Simulation summary

Task: estimate the r2SCAN+rVV10 result for the reaction Ru(C6H6)(chd) → C12H13Ru* + H* (by C-H scission; Ru(C6H6)(chd) = (benzene)(1,3-cyclohexadiene)ruthenium) on bare Co(0001) (0.84 nm² cell) (remark: not checked against measurements).
Answer: E(adsorbed products) − E(separated reactants) -1.62 eV

Task: estimate the RPBE//rev-vdW-DF2 result for the reaction cyclo[C(CH2)CCCCHCH]* + O* → cyclo[C(CH)CCCCHCH]* + OH* on Ru(10-15) (remark: not checked against measurements).
Answer: reaction energy relative to isolated adsorbed species, without coadsorbate interactions 0.55 eV

Task: estimate the r2SCAN+rVV10//rev-vdW-DF2 result for the reaction CH3NH* → CH3* + NH* on Si/Ti-terminated C54-TiSi2(131) (axes a < b < c) (remark: not checked against measurements).
Answer: reaction energy relative to isolated adsorbed species, without coadsorbate interactions -1.04 eV

Task: estimate the optB88-vdW//rev-vdW-DF2 result for the reaction SiH2CH3* → CH3* + SiH2* on Mo(110) (remark: not checked against measurements).
Answer: reaction energy relative to isolated adsorbed species, without coadsorbate interactions 0.00 eV

Task: estimate the RPBE//rev-vdW-DF2 result for Al(CH3CH(CH2)CH3)F2* → AlF2* + CH3CH(CH2)CH3* over the Al/Ir-terminated IrAl (110) surface (remark: this method puts whole depositions too far uphill).
Answer: reaction energy relative to isolated adsorbed species, without coadsorbate interactions -0.06 eV

Q: What does r2SCAN+rVV10//rev-vdW-DF2 give for the reaction Ir(acac)2* + O* → Ir(acac)* + CH3C(O)2CHC(CH3)O* on Ir(211) (acac: acetylacetonate) (remark: this method puts whole depositions too far uphill)?
A: The reaction energy relative to isolated adsorbed species, without coadsorbate interactions is 0.80 eV.

Task: estimate the HSE06-D3(BJ)//r2SCAN+rVV10 with a ωB97M-V cluster correction result for the etch step (*Ge)SiCl3 → *GeCl + SiCl2(g) (SiCl2 leaving; once the site has reacted with 2 HCl) on (2×1)-reconstructed Si0.5Ge0.5(100) surface with each dimer atom terminated by one chlorine atom (Si site with initial bond lengths Si–Cl 2.03, 2.03, 2.04 Å and Si–Ge 2.43 Å, 2.03 and 2.43 Å bonds cleaved, 1.22 nm² cell) (remark: not checked against measurements; includes the strain of a crowded layer; may include the relief of strain in an etched pit; one random arrangement of the alloy).
Answer: reaction energy (to the adsorbed products, before desorption) 1.28 eV

Q: What does HSE06-D3(BJ)//r2SCAN+rVV10 give for the reaction OH* + BuSH → SBu* + H2O (BuSH = butanethiol) on (0001)-oriented wurtzite ZnO with a hydroxyl-terminated surface carrying 5.6 bridged OH groups/nm² (1.08 nm² surface unit cell) (remark: not checked against measurements; the polar slab has an unscreened field)?
A: The E(adsorbed products) − E(separated reactants) is -2.19 eV, the reaction energy from the separated reactants to the separated products is -0.95 eV, the ΔE, separated reactants → separated products, annealed surface is -1.18 eV and the product desorption energy is 1.24 eV.